Relaxed structures from a DFT study of Ni at the Σ13 (320)[001] symmetric tilt grain boundary in fcc Cu

They can include metastable forms and reference structures, such as a clean host or a free molecule. Learned potentials proposed many of the starting structures, and made any amorphous part.

A periodic cell (Cu149Ni), relaxed in r2SCAN with the first 24 atoms held:
150
Lattice="5.3635 6.4461 0 -5.3635 6.4461 0 0 0 25.2424" pbc="T T T"
Cu -1.787 2.502 0
Cu 1.788 2.502 0
Cu -3.575 6.273 0
Cu 0 6.273 0
Cu 3.576 6.273 0
Cu 0 8.948 0
Cu -1.787 4.928 1.133
Cu 1.788 4.928 1.133
Cu 0 11.374 1.133
Cu 0 1.008 1.271
Cu -1.787 7.453 1.271
Cu 1.788 7.454 1.271
Cu 0 3.432 1.736
Cu -1.787 9.878 1.736
Cu 1.788 9.878 1.736
Cu 0 3.432 23.506
Cu -1.787 9.878 23.506
Cu 1.788 9.878 23.506
Cu 0 1.008 23.971
Cu -1.787 7.453 23.971
Cu 1.788 7.454 23.971
Cu -1.787 4.928 24.109
Cu 1.788 4.928 24.109
Cu 0 11.374 24.109
Cu -3.576 5.954 2.452
Cu 0 5.953 2.451
Cu 3.576 5.953 2.451
Cu -3.576 8.453 2.718
Cu 0 8.452 2.717
Cu 3.575 8.452 2.718
Cu -1.788 4.43 3.441
Cu 1.788 4.43 3.441
Cu 0.001 10.877 3.441
Cu 0 0.513 3.816
Cu -1.787 6.96 3.817
Cu 1.788 6.959 3.816
Cu -0.001 2.963 4.285
Cu -1.787 9.409 4.285
Cu 1.787 9.409 4.288
Cu -3.575 5.45 4.887
Cu 0 5.445 4.887
Cu 3.577 5.446 4.887
Cu -3.576 7.943 5.262
Cu 0.001 7.941 5.264
Cu 3.574 7.941 5.263
Cu -1.79 3.955 5.862
Cu 1.788 3.954 5.862
Cu 0.002 10.402 5.862
Cu -1.784 6.444 6.316
Cu 1.788 6.442 6.31
Cu 5.359 6.445 6.315
Cu -0.002 2.484 6.763
Cu -1.786 8.93 6.763
Cu 1.787 8.929 6.772
Cu -3.575 4.945 7.36
Cu 0 4.94 7.364
Cu 3.578 4.94 7.364
Cu -3.577 7.438 7.737
Cu 0.011 7.443 7.745
Cu 3.563 7.443 7.744
Cu -1.799 3.465 8.338
Cu 1.789 3.475 8.34
Cu 0.012 9.911 8.339
Cu -1.785 5.922 8.807
Cu 1.789 5.932 8.804
Cu -0.002 12.368 8.807
Cu -0.001 2.004 9.179
Cu -1.787 8.449 9.179
Ni 1.788 8.444 9.19
Cu -3.576 4.418 9.893
Cu -0.001 4.425 9.903
Cu 3.577 4.425 9.904
Cu -3.575 6.923 10.17
Cu 0.009 6.93 10.166
Cu 3.568 6.93 10.166
Cu -1.798 2.992 10.863
Cu 1.788 2.995 10.884
Cu 0.011 9.438 10.865
Cu -1.791 5.42 11.346
Cu 1.789 5.418 11.347
Cu 0.004 11.866 11.346
Cu -0.006 1.502 11.485
Cu -1.782 7.947 11.485
Cu 1.789 7.946 11.485
Cu -0.007 3.922 12.611
Cu -3.575 6.606 12.618
Cu 0.001 6.598 12.617
Cu 3.576 6.598 12.617
Cu -1.78 10.367 12.612
Cu 1.788 10.37 12.618
Cu 0 1.501 13.752
Cu -1.786 7.948 13.752
Cu 1.789 7.94 13.754
Cu -1.789 5.421 13.888
Cu 1.788 5.416 13.886
Cu 0.002 11.867 13.888
Cu -1.789 2.997 14.354
Cu 1.789 2.997 14.353
Cu 0.004 9.443 14.354
Cu -3.575 6.923 15.07
Cu -0.001 6.92 15.068
Cu 3.578 6.92 15.069
Cu -3.575 4.425 15.335
Cu -0.001 4.422 15.333
Cu 3.577 4.422 15.333
Cu 0.001 2 16.059
Cu -1.787 8.446 16.059
Cu 1.788 8.445 16.059
Cu -1.788 5.918 16.435
Cu 1.788 5.917 16.432
Cu 0.001 12.363 16.435
Cu -1.788 3.468 16.902
Cu 1.788 3.468 16.902
Cu 0.001 9.914 16.902
Cu -3.575 7.432 17.505
Cu 0.001 7.432 17.503
Cu 3.576 7.432 17.503
Cu -3.576 4.936 17.879
Cu 0 4.936 17.878
Cu 3.575 4.936 17.878
Cu 0 2.479 18.479
Cu -1.787 8.925 18.479
Cu 1.789 8.924 18.48
Cu -1.787 6.437 18.93
Cu 1.788 6.436 18.929
Cu 0 12.883 18.93
Cu -1.788 3.949 19.382
Cu 1.788 3.949 19.381
Cu 0 10.395 19.381
Cu -3.575 7.938 19.982
Cu 0.001 7.937 19.98
Cu 3.577 7.938 19.98
Cu -3.576 5.442 20.356
Cu 0 5.442 20.356
Cu 3.576 5.442 20.356
Cu 0.001 2.96 20.958
Cu -1.787 9.406 20.958
Cu 1.788 9.406 20.959
Cu 0 0.51 21.426
Cu -1.788 6.956 21.425
Cu 1.788 6.956 21.426
Cu -1.788 4.429 21.802
Cu 1.789 4.428 21.802
Cu 0.001 10.875 21.802
Cu -3.575 8.451 22.526
Cu 0.001 8.451 22.524
Cu 3.576 8.451 22.524
Cu -3.576 5.953 22.791
Cu 0 5.952 22.79
Cu 3.576 5.952 22.79

A periodic cell (Cu149Ni), relaxed in r2SCAN with the first 24 atoms held:
150
Lattice="5.3635 6.4461 0 -5.3635 6.4461 0 0 0 25.2424" pbc="T T T"
Cu -1.787 2.502 0
Cu 1.788 2.502 0
Cu -3.575 6.273 0
Cu 0 6.273 0
Cu 3.576 6.273 0
Cu 0 8.948 0
Cu -1.787 4.928 1.133
Cu 1.788 4.928 1.133
Cu 0 11.374 1.133
Cu 0 1.008 1.271
Cu -1.787 7.453 1.271
Cu 1.788 7.454 1.271
Cu 0 3.432 1.736
Cu -1.787 9.878 1.736
Cu 1.788 9.878 1.736
Cu 0 3.432 23.506
Cu -1.787 9.878 23.506
Cu 1.788 9.878 23.506
Cu 0 1.008 23.971
Cu -1.787 7.453 23.971
Cu 1.788 7.454 23.971
Cu -1.787 4.928 24.109
Cu 1.788 4.928 24.109
Cu 0 11.374 24.109
Cu -3.576 5.953 2.452
Cu 0 5.952 2.452
Cu 3.575 5.953 2.452
Cu -3.576 8.452 2.718
Cu 0 8.452 2.719
Cu 3.575 8.451 2.718
Cu -1.788 4.429 3.441
Cu 1.788 4.429 3.441
Cu 0 10.876 3.441
Cu 0 0.512 3.817
Cu -1.787 6.958 3.817
Cu 1.786 6.958 3.817
Cu -0.001 2.962 4.286
Cu -1.787 9.408 4.287
Cu 1.787 9.408 4.287
Cu -3.574 5.445 4.887
Cu 0.001 5.444 4.886
Cu 3.575 5.445 4.887
Cu -3.575 7.94 5.263
Cu -0.001 7.939 5.267
Cu 3.574 7.94 5.263
Cu -1.789 3.952 5.863
Cu 1.789 3.952 5.862
Cu 0 10.402 5.862
Cu -1.786 6.439 6.315
Cu 1.786 6.439 6.315
Cu 0 12.888 6.314
Cu 0 2.482 6.764
Cu -1.786 8.929 6.766
Cu 1.785 8.928 6.766
Cu -3.573 4.942 7.367
Cu 0 4.937 7.363
Cu 3.573 4.942 7.367
Cu -3.575 7.437 7.739
Cu 3.573 7.437 7.739
Cu -0.001 7.431 7.75
Cu -1.791 3.469 8.343
Cu 1.792 3.469 8.343
Cu 0 9.919 8.337
Cu -1.778 5.925 8.815
Cu 1.779 5.925 8.814
Cu 0 12.368 8.809
Cu 0 2.006 9.185
Cu -1.777 8.441 9.186
Cu 1.776 8.441 9.185
Cu -3.574 4.424 9.907
Cu 0.001 4.437 9.903
Cu 3.574 4.425 9.907
Cu -3.574 6.924 10.169
Ni 0.001 6.924 10.176
Cu 3.574 6.925 10.169
Cu -1.787 2.998 10.892
Cu 1.787 2.998 10.891
Cu -0.001 9.433 10.873
Cu -1.776 5.43 11.341
Cu 1.777 5.43 11.341
Cu 0 11.863 11.349
Cu 0 1.497 11.487
Cu -1.782 7.942 11.484
Cu 1.782 7.943 11.484
Cu 0.001 3.926 12.619
Cu -3.573 6.6 12.618
Cu 0.001 6.614 12.611
Cu 3.573 6.601 12.618
Cu -1.792 10.376 12.616
Cu 1.792 10.375 12.616
Cu 0.001 1.5 13.752
Cu -1.788 7.951 13.75
Cu 1.79 7.952 13.75
Cu -1.782 5.426 13.887
Cu 1.783 5.426 13.887
Cu 0 11.869 13.888
Cu -1.785 3.001 14.35
Cu 1.787 3.001 14.35
Cu 0.001 9.447 14.354
Cu -3.575 6.925 15.069
Cu 0.001 6.925 15.068
Cu 3.576 6.925 15.069
Cu -3.573 4.427 15.332
Cu 0 4.426 15.334
Cu 3.573 4.427 15.332
Cu 0 2.003 16.058
Cu -1.788 8.449 16.057
Cu 1.789 8.45 16.057
Cu -1.787 5.92 16.433
Cu 1.788 5.921 16.434
Cu 0 12.367 16.434
Cu -1.788 3.47 16.901
Cu 1.788 3.47 16.901
Cu 0 9.918 16.901
Cu -3.575 7.434 17.503
Cu 0.001 7.435 17.504
Cu 3.576 7.435 17.503
Cu -3.576 4.938 17.878
Cu 0 4.938 17.878
Cu 3.576 4.938 17.878
Cu 0 2.48 18.478
Cu -1.787 8.927 18.478
Cu 1.788 8.927 18.478
Cu -1.787 6.439 18.929
Cu 1.788 6.439 18.929
Cu 0 12.885 18.93
Cu -1.788 3.951 19.381
Cu 1.788 3.951 19.381
Cu 0 10.397 19.381
Cu -3.574 7.939 19.981
Cu 0.001 7.939 19.982
Cu 3.576 7.939 19.981
Cu -3.575 5.444 20.355
Cu 0 5.443 20.355
Cu 3.575 5.443 20.355
Cu 0.001 2.961 20.957
Cu -1.787 9.407 20.957
Cu 1.788 9.407 20.957
Cu 0 0.511 21.425
Cu -1.788 6.957 21.426
Cu 1.788 6.957 21.426
Cu -1.787 4.429 21.801
Cu 1.788 4.429 21.802
Cu 0 10.876 21.801
Cu -3.575 8.451 22.525
Cu 0 8.452 22.526
Cu 3.576 8.451 22.525
Cu -3.576 5.953 22.79
Cu 0 5.953 22.79
Cu 3.576 5.953 22.79

A periodic cell (Cu149Ni), relaxed in r2SCAN with the first 24 atoms held:
150
Lattice="5.3635 6.4461 0 -5.3635 6.4461 0 0 0 25.2424" pbc="T T T"
Cu -1.787 2.502 0
Cu 1.788 2.502 0
Cu -3.575 6.273 0
Cu 0 6.273 0
Cu 3.576 6.273 0
Cu 0 8.948 0
Cu -1.787 4.928 1.133
Cu 1.788 4.928 1.133
Cu 0 11.374 1.133
Cu 0 1.008 1.271
Cu -1.787 7.453 1.271
Cu 1.788 7.454 1.271
Cu 0 3.432 1.736
Cu -1.787 9.878 1.736
Cu 1.788 9.878 1.736
Cu 0 3.432 23.506
Cu -1.787 9.878 23.506
Cu 1.788 9.878 23.506
Cu 0 1.008 23.971
Cu -1.787 7.453 23.971
Cu 1.788 7.454 23.971
Cu -1.787 4.928 24.109
Cu 1.788 4.928 24.109
Cu 0 11.374 24.109
Cu -3.576 5.954 2.452
Cu 0 5.953 2.452
Cu 3.575 5.953 2.452
Cu -3.575 8.452 2.718
Cu 0 8.452 2.717
Cu 3.575 8.452 2.718
Cu -1.789 4.431 3.441
Cu 1.788 4.431 3.441
Cu 0.001 10.877 3.441
Cu 0 0.513 3.817
Cu -1.788 6.959 3.818
Cu 1.788 6.96 3.817
Cu -0.001 2.964 4.285
Cu -1.788 9.41 4.285
Cu 1.788 9.41 4.286
Cu -3.575 5.446 4.89
Cu 0 5.446 4.887
Cu 3.577 5.446 4.887
Cu -3.576 7.943 5.263
Cu -0.001 7.943 5.263
Cu 3.576 7.943 5.263
Cu -1.789 3.955 5.862
Cu 1.788 3.956 5.863
Cu 0.001 10.401 5.862
Cu -1.789 6.443 6.314
Cu 1.788 6.443 6.313
Cu 0.001 12.889 6.315
Cu -0.002 2.486 6.764
Cu -1.787 8.932 6.765
Cu 1.788 8.93 6.763
Cu -3.576 4.941 7.374
Cu -0.002 4.944 7.365
Cu 3.579 4.943 7.365
Cu -3.577 7.44 7.739
Cu 0 7.439 7.74
Cu 3.574 7.439 7.74
Cu -1.794 3.479 8.342
Cu 1.788 3.476 8.34
Cu 0.007 9.924 8.343
Cu -1.795 5.92 8.812
Cu 1.788 5.927 8.807
Cu 0.007 12.366 8.812
Cu 0 2.007 9.181
Cu -1.788 8.453 9.181
Cu 1.788 8.465 9.188
Ni -3.575 4.433 9.893
Cu -0.001 4.429 9.906
Cu 3.577 4.428 9.907
Cu -3.576 6.916 10.173
Cu 0 6.926 10.169
Cu 3.576 6.926 10.17
Cu -1.8 3.008 10.867
Cu 1.787 2.998 10.884
Cu 0.014 9.454 10.868
Cu -1.804 5.424 11.338
Cu 1.788 5.422 11.348
Cu 0.017 11.869 11.339
Cu -0.006 1.508 11.486
Cu 1.789 7.946 11.489
Cu -1.782 7.954 11.486
Cu -0.008 3.924 12.615
Cu -3.575 6.613 12.621
Cu -0.003 6.596 12.617
Cu 3.58 6.594 12.617
Cu -1.78 10.37 12.614
Cu 1.789 10.376 12.59
Cu -0.004 1.504 13.752
Cu 1.789 7.942 13.753
Cu -1.783 7.95 13.752
Cu -1.792 5.422 13.886
Cu 1.788 5.419 13.887
Cu 0.005 11.868 13.886
Cu 1.788 2.998 14.35
Cu -1.793 2.999 14.356
Cu 0.007 9.445 14.355
Cu -3.575 6.927 15.069
Cu 0 6.922 15.069
Cu 3.577 6.921 15.07
Cu -3.575 4.427 15.334
Cu -0.001 4.424 15.331
Cu 3.577 4.423 15.331
Cu -0.001 2.002 16.059
Cu -1.786 8.448 16.059
Cu 1.788 8.447 16.059
Cu -1.788 5.92 16.433
Cu 1.788 5.919 16.432
Cu 0.001 12.366 16.433
Cu -1.788 3.47 16.904
Cu 1.788 3.469 16.899
Cu 0.001 9.917 16.904
Cu -3.575 7.433 17.504
Cu 0.001 7.433 17.504
Cu 3.576 7.433 17.504
Cu -3.576 4.938 17.879
Cu 0 4.937 17.877
Cu 3.575 4.937 17.877
Cu 0.001 2.48 18.479
Cu -1.787 8.926 18.479
Cu 1.788 8.927 18.479
Cu -1.787 6.438 18.93
Cu 1.788 6.438 18.929
Cu 0 12.884 18.93
Cu -1.787 3.951 19.382
Cu 1.788 3.951 19.38
Cu 0 10.397 19.382
Cu -3.575 7.939 19.981
Cu 0.001 7.939 19.981
Cu 3.577 7.939 19.981
Cu -3.576 5.443 20.355
Cu 0 5.443 20.355
Cu 3.576 5.443 20.355
Cu 0.001 2.961 20.958
Cu -1.787 9.407 20.958
Cu 1.788 9.407 20.958
Cu 0 0.511 21.425
Cu -1.787 6.957 21.425
Cu 1.788 6.957 21.425
Cu -1.787 4.429 21.802
Cu 1.788 4.429 21.801
Cu 0 10.875 21.802
Cu -3.575 8.451 22.526
Cu 0.001 8.451 22.525
Cu 3.576 8.451 22.525
Cu -3.576 5.953 22.79
Cu 0 5.953 22.79
Cu 3.576 5.953 22.79

A periodic cell (Cu149Ni), relaxed in r2SCAN with the first 24 atoms held:
150
Lattice="5.3635 6.4461 0 -5.3635 6.4461 0 0 0 25.2424" pbc="T T T"
Cu -1.787 2.502 0
Cu 1.788 2.502 0
Cu -3.575 6.273 0
Cu 0 6.273 0
Cu 3.576 6.273 0
Cu 0 8.948 0
Cu -1.787 4.928 1.133
Cu 1.788 4.928 1.133
Cu 0 11.374 1.133
Cu 0 1.008 1.271
Cu -1.787 7.453 1.271
Cu 1.788 7.454 1.271
Cu 0 3.432 1.736
Cu -1.787 9.878 1.736
Cu 1.788 9.878 1.736
Cu 0 3.432 23.506
Cu -1.787 9.878 23.506
Cu 1.788 9.878 23.506
Cu 0 1.008 23.971
Cu -1.787 7.453 23.971
Cu 1.788 7.454 23.971
Cu -1.787 4.928 24.109
Cu 1.788 4.928 24.109
Cu 0 11.374 24.109
Cu -3.576 5.953 2.452
Cu 0 5.953 2.452
Cu 3.576 5.953 2.452
Cu -3.576 8.452 2.717
Cu 0 8.452 2.718
Cu 3.576 8.452 2.718
Cu -1.788 4.429 3.441
Cu 1.788 4.429 3.441
Cu 0 10.875 3.441
Cu 0 0.512 3.818
Cu -1.788 6.958 3.817
Cu 1.788 6.958 3.817
Cu 0 2.962 4.286
Cu -1.789 9.408 4.285
Cu 1.788 9.408 4.286
Cu -3.576 5.444 4.887
Cu 0.001 5.445 4.888
Cu 3.577 5.444 4.887
Cu -3.576 7.94 5.264
Cu -0.001 7.94 5.263
Cu 3.575 7.94 5.264
Cu -1.788 3.954 5.863
Cu 1.788 3.954 5.863
Cu 0 10.399 5.863
Cu -1.789 6.44 6.314
Cu 1.789 6.44 6.314
Cu -0.001 12.885 6.318
Cu -0.001 2.483 6.765
Cu -1.789 8.928 6.765
Cu 1.788 8.928 6.765
Cu -3.577 4.939 7.367
Cu 0 4.942 7.366
Cu 3.577 4.939 7.367
Cu -3.578 7.436 7.741
Cu -0.001 7.437 7.739
Cu 3.576 7.436 7.742
Cu -1.788 3.473 8.344
Cu 1.788 3.473 8.344
Cu 0 9.914 8.343
Cu -1.79 5.924 8.811
Cu 1.79 5.923 8.811
Cu 0 12.362 8.82
Cu -0.001 2.004 9.184
Cu -1.791 8.45 9.184
Cu 1.791 8.45 9.185
Cu -3.581 4.43 9.916
Cu 0 4.43 9.908
Cu 3.582 4.429 9.917
Cu -3.584 6.919 10.178
Cu 0 6.931 10.172
Cu 3.584 6.918 10.178
Cu -1.786 3.002 10.89
Cu 1.786 3.002 10.89
Cu 0 9.464 10.899
Ni 0.001 11.887 11.341
Cu -1.788 5.426 11.352
Cu 1.788 5.426 11.351
Cu -0.001 1.498 11.489
Cu -1.788 7.952 11.487
Cu 1.788 7.952 11.488
Cu -0.001 3.931 12.618
Cu -3.582 6.602 12.615
Cu 0 6.606 12.621
Cu 3.582 6.602 12.615
Cu -1.766 10.393 12.607
Cu 1.766 10.392 12.607
Cu 0 1.51 13.754
Cu -1.789 7.951 13.752
Cu 1.79 7.951 13.752
Cu -1.792 5.429 13.889
Cu 1.792 5.429 13.889
Cu 0 11.871 13.871
Cu -1.791 3.007 14.348
Cu 1.793 3.007 14.348
Cu 0.001 9.448 14.354
Cu -3.577 6.929 15.068
Cu 0 6.929 15.07
Cu 3.578 6.929 15.068
Cu -3.579 4.431 15.333
Cu 0 4.43 15.329
Cu 3.579 4.432 15.333
Cu 0 2.009 16.058
Cu -1.788 8.454 16.057
Cu 1.789 8.453 16.057
Cu -1.788 5.925 16.433
Cu 1.789 5.925 16.432
Cu 0 12.37 16.43
Cu -1.789 3.476 16.899
Cu 1.789 3.476 16.9
Cu 0 9.92 16.901
Cu -3.575 7.439 17.502
Cu 0 7.438 17.503
Cu 3.576 7.439 17.502
Cu -3.576 4.942 17.878
Cu 0 4.941 17.876
Cu 3.576 4.942 17.878
Cu 0.001 2.484 18.477
Cu -1.788 8.93 18.478
Cu 1.788 8.93 18.478
Cu -1.788 6.442 18.929
Cu 1.788 6.442 18.929
Cu 0 12.889 18.928
Cu -1.788 3.954 19.38
Cu 1.788 3.954 19.38
Cu 0 10.4 19.38
Cu -3.575 7.942 19.981
Cu 0.001 7.942 19.981
Cu 3.577 7.942 19.98
Cu -3.576 5.446 20.355
Cu 0 5.445 20.355
Cu 3.576 5.446 20.355
Cu 0 2.963 20.957
Cu -1.787 9.409 20.957
Cu 1.788 9.409 20.957
Cu 0 0.512 21.425
Cu -1.788 6.959 21.425
Cu 1.788 6.959 21.425
Cu -1.788 4.431 21.801
Cu 1.788 4.431 21.801
Cu 0 10.877 21.801
Cu -3.575 8.452 22.525
Cu 0.001 8.452 22.525
Cu 3.576 8.452 22.525
Cu -3.576 5.954 22.791
Cu 0 5.953 22.79
Cu 3.576 5.954 22.791

A periodic cell (Cu149Ni), relaxed in r2SCAN with the first 24 atoms held:
150
Lattice="5.3635 6.4461 0 -5.3635 6.4461 0 0 0 25.2424" pbc="T T T"
Cu -1.787 2.502 0
Cu 1.788 2.502 0
Cu -3.575 6.273 0
Cu 0 6.273 0
Cu 3.576 6.273 0
Cu 0 8.948 0
Cu -1.787 4.928 1.133
Cu 1.788 4.928 1.133
Cu 0 11.374 1.133
Cu 0 1.008 1.271
Cu -1.787 7.453 1.271
Cu 1.788 7.454 1.271
Cu 0 3.432 1.736
Cu -1.787 9.878 1.736
Cu 1.788 9.878 1.736
Cu 0 3.432 23.506
Cu -1.787 9.878 23.506
Cu 1.788 9.878 23.506
Cu 0 1.008 23.971
Cu -1.787 7.453 23.971
Cu 1.788 7.454 23.971
Cu -1.787 4.928 24.109
Cu 1.788 4.928 24.109
Cu 0 11.374 24.109
Cu -3.575 5.953 2.452
Cu 0 5.953 2.452
Cu 3.575 5.953 2.452
Cu -3.575 8.452 2.718
Cu 0 8.451 2.718
Cu 3.575 8.452 2.718
Cu -1.788 4.429 3.441
Cu 1.788 4.429 3.441
Cu 0 10.876 3.441
Cu 0 0.512 3.817
Cu -1.788 6.958 3.818
Cu 1.787 6.958 3.818
Cu 0 2.962 4.286
Cu -1.788 9.408 4.286
Cu 1.787 9.409 4.287
Cu -3.575 5.445 4.887
Cu 0.001 5.444 4.888
Cu 3.576 5.445 4.887
Cu -3.576 7.94 5.263
Cu 0 7.941 5.264
Cu 3.575 7.94 5.263
Cu -1.788 3.952 5.862
Cu 1.788 3.952 5.862
Cu 0 10.4 5.864
Cu -1.787 6.44 6.314
Cu 1.786 6.44 6.315
Cu 0 12.887 6.314
Cu -0.001 2.482 6.765
Cu -1.788 8.928 6.767
Cu 1.787 8.928 6.767
Cu -3.574 4.942 7.366
Cu 0 4.939 7.366
Cu 3.575 4.942 7.366
Cu -3.575 7.437 7.74
Cu -0.001 7.435 7.744
Cu 3.573 7.436 7.74
Cu -1.79 3.472 8.344
Cu 1.79 3.472 8.343
Cu 0 9.921 8.342
Cu -1.786 5.922 8.813
Cu 1.786 5.923 8.813
Cu 0 12.373 8.811
Cu 0 2.006 9.185
Cu -1.784 8.452 9.188
Cu 1.784 8.452 9.188
Cu -3.576 4.432 9.911
Cu 0 4.423 9.911
Cu 3.576 4.432 9.91
Cu -3.572 6.931 10.175
Cu 0 6.918 10.187
Cu 3.573 6.931 10.175
Cu -1.795 3 10.892
Cu 1.795 3 10.892
Cu -0.001 9.451 10.893
Cu -1.781 5.427 11.359
Cu 1.782 5.428 11.358
Cu 0 11.877 11.353
Cu 0 1.513 11.491
Cu -1.775 7.944 11.494
Cu 1.774 7.944 11.494
Cu 0.001 3.958 12.622
Cu -3.575 6.609 12.623
Ni 0.001 6.599 12.623
Cu 3.575 6.61 12.623
Cu -1.785 10.376 12.622
Cu 1.784 10.376 12.622
Cu 0.001 1.512 13.755
Cu -1.775 7.943 13.752
Cu 1.776 7.943 13.752
Cu -1.781 5.427 13.887
Cu 1.782 5.427 13.886
Cu 0 11.876 13.892
Cu 0 9.45 14.35
Cu -1.794 2.999 14.352
Cu 1.796 2.999 14.352
Cu -3.572 6.93 15.07
Cu 0 6.918 15.059
Cu 3.573 6.93 15.07
Cu -3.576 4.43 15.333
Cu 0 4.423 15.332
Cu 3.576 4.431 15.334
Cu 0 2.005 16.06
Cu -1.784 8.451 16.057
Cu 1.784 8.451 16.057
Cu -1.785 5.922 16.431
Cu 1.786 5.922 16.432
Cu 0 12.372 16.434
Cu -1.79 3.471 16.9
Cu 1.79 3.471 16.9
Cu 0 9.92 16.902
Cu -3.573 7.436 17.504
Cu 0 7.435 17.5
Cu 3.575 7.436 17.505
Cu -3.575 4.941 17.877
Cu 0 4.938 17.877
Cu 3.574 4.941 17.877
Cu 0 2.482 18.479
Cu -1.787 8.928 18.477
Cu 1.788 8.928 18.477
Cu -1.786 6.44 18.929
Cu 1.786 6.44 18.929
Cu 0 12.886 18.929
Cu -1.788 3.952 19.381
Cu 1.788 3.951 19.381
Cu 0 10.399 19.38
Cu -3.575 7.94 19.981
Cu 0.001 7.941 19.98
Cu 3.576 7.94 19.981
Cu -3.576 5.444 20.355
Cu 0 5.443 20.355
Cu 3.575 5.444 20.355
Cu 0 2.962 20.958
Cu -1.787 9.408 20.957
Cu 1.788 9.408 20.957
Cu 0 0.512 21.426
Cu -1.787 6.958 21.425
Cu 1.788 6.958 21.425
Cu -1.788 4.429 21.802
Cu 1.788 4.429 21.802
Cu 0 10.876 21.801
Cu -3.575 8.452 22.525
Cu 0 8.452 22.525
Cu 3.575 8.452 22.525
Cu -3.575 5.953 22.79
Cu 0 5.953 22.79
Cu 3.575 5.953 22.79

A periodic cell (Cu149Ni), relaxed in r2SCAN with the first 24 atoms held:
150
Lattice="5.3635 6.4461 0 -5.3635 6.4461 0 0 0 25.2424" pbc="T T T"
Cu -1.787 2.502 0
Cu 1.788 2.502 0
Cu -3.575 6.273 0
Cu 0 6.273 0
Cu 3.576 6.273 0
Cu 0 8.948 0
Cu -1.787 4.928 1.133
Cu 1.788 4.928 1.133
Cu 0 11.374 1.133
Cu 0 1.008 1.271
Cu -1.787 7.453 1.271
Cu 1.788 7.454 1.271
Cu 0 3.432 1.736
Cu -1.787 9.878 1.736
Cu 1.788 9.878 1.736
Cu 0 3.432 23.506
Cu -1.787 9.878 23.506
Cu 1.788 9.878 23.506
Cu 0 1.008 23.971
Cu -1.787 7.453 23.971
Cu 1.788 7.454 23.971
Cu -1.787 4.928 24.109
Cu 1.788 4.928 24.109
Cu 0 11.374 24.109
Cu -3.576 5.954 2.451
Cu 0 5.954 2.452
Cu 3.575 5.954 2.451
Cu -3.576 8.453 2.718
Cu 0 8.453 2.718
Cu 3.576 8.453 2.719
Cu -1.788 4.431 3.441
Cu 1.788 4.431 3.441
Cu 0 10.879 3.442
Cu 0 0.514 3.818
Cu -1.788 6.96 3.817
Cu 1.788 6.96 3.817
Cu 0 2.965 4.287
Cu -1.788 9.411 4.285
Cu 1.787 9.411 4.285
Cu -3.575 5.448 4.888
Cu 0.001 5.448 4.887
Cu 3.576 5.448 4.887
Cu -3.576 7.944 5.263
Cu -0.001 7.945 5.263
Cu 3.575 7.944 5.263
Cu -1.788 3.957 5.862
Cu 1.789 3.957 5.862
Cu 0 10.404 5.866
Cu 0 0.001 6.316
Cu -1.788 6.446 6.314
Cu 1.788 6.446 6.314
Cu 0 2.488 6.766
Cu -1.788 8.934 6.765
Cu 1.787 8.934 6.765
Cu -3.577 4.947 7.366
Cu 0.001 4.945 7.363
Cu 3.577 4.948 7.366
Cu -3.573 7.443 7.743
Cu -0.001 7.444 7.739
Cu 3.571 7.444 7.743
Cu -1.789 3.478 8.341
Cu 1.79 3.478 8.342
Cu 0 9.927 8.35
Cu -1.784 5.929 8.809
Cu 1.784 5.928 8.809
Cu 0 12.379 8.814
Cu 0 2.01 9.185
Cu -1.78 8.461 9.19
Cu 1.78 8.462 9.189
Cu -3.576 4.431 9.908
Cu 0 4.434 9.908
Cu 3.576 4.431 9.909
Cu -3.567 6.933 10.175
Cu 0 6.938 10.175
Cu 3.567 6.933 10.175
Ni 0 9.439 10.839
Cu -1.785 3.003 10.888
Cu 1.785 3.003 10.889
Cu 0 11.85 11.348
Cu -1.789 5.43 11.351
Cu 1.79 5.43 11.351
Cu 0 1.495 11.486
Cu -1.773 7.969 11.495
Cu 1.773 7.97 11.495
Cu 0 3.927 12.619
Cu -3.577 6.605 12.618
Cu 0 6.598 12.623
Cu 3.577 6.605 12.618
Cu -1.757 10.359 12.597
Cu 1.757 10.359 12.596
Cu 0 1.504 13.753
Cu -1.787 7.938 13.757
Cu 1.788 7.938 13.757
Cu -1.795 5.414 13.887
Cu 1.795 5.414 13.887
Cu 0 11.867 13.89
Cu 0.001 9.438 14.347
Cu -1.792 2.996 14.351
Cu 1.794 2.996 14.351
Cu -3.577 6.92 15.07
Cu 0.001 6.916 15.073
Cu 3.578 6.92 15.07
Cu -3.579 4.42 15.335
Cu 0 4.42 15.331
Cu 3.578 4.42 15.335
Cu 0 1.999 16.06
Cu -1.788 8.442 16.061
Cu 1.788 8.442 16.061
Cu -1.79 5.915 16.434
Cu 1.79 5.914 16.434
Cu 0 12.363 16.435
Cu -1.788 3.466 16.901
Cu 1.788 3.466 16.901
Cu 0 9.911 16.899
Cu -3.576 7.431 17.506
Cu 0 7.429 17.506
Cu 3.577 7.43 17.506
Cu -3.577 4.934 17.879
Cu -0.001 4.934 17.877
Cu 3.576 4.934 17.879
Cu 0 2.478 18.479
Cu -1.787 8.924 18.479
Cu 1.788 8.924 18.479
Cu -1.788 6.435 18.93
Cu 1.789 6.435 18.93
Cu 0 12.882 18.931
Cu -1.788 3.948 19.381
Cu 1.788 3.949 19.381
Cu 0 10.394 19.38
Cu -3.575 7.937 19.982
Cu 0.001 7.937 19.982
Cu 3.577 7.937 19.982
Cu -3.576 5.441 20.356
Cu 0 5.441 20.355
Cu 3.576 5.441 20.356
Cu 0.001 2.96 20.958
Cu -1.787 9.405 20.958
Cu 1.788 9.405 20.958
Cu 0 0.51 21.426
Cu -1.787 6.956 21.426
Cu 1.788 6.956 21.426
Cu -1.788 4.428 21.802
Cu 1.788 4.428 21.802
Cu 0 10.874 21.801
Cu -3.575 8.451 22.526
Cu 0 8.451 22.526
Cu 3.576 8.451 22.525
Cu -3.576 5.952 22.791
Cu 0 5.952 22.79
Cu 3.576 5.952 22.79
